r²SCAN+rVV10 gives the monoclinic P21/c structure of HfO2 doped with yttrium on 12.5% of the cation sites, compensated by vacancies on 3.12% of the O sites, the dopants being clustered on neighbouring sites (fully relaxed Hf28Y4O62 supercell) (remark: not checked against measurements) an energy relative to the polar o-phase (Pca2_1) of -24.9 meV per formula unit.